Crystal & System & Functional & Remark & Adsorption energy (negative if bound) [eV] \\
\hline
BCl3 on CH3-passivated amorphous SiO2 with 4.1 Si-bound CH3 groups per square nanometre & molecular adsorption, coverage 0.69 nm⁻² & HSE06-D3//r2SCAN+rVV10 & not checked against measurements; one small patch, and a learned potential made the glass; at best metastable, as a reacted form is lower in r2SCAN+rVV10 & -0.57 \\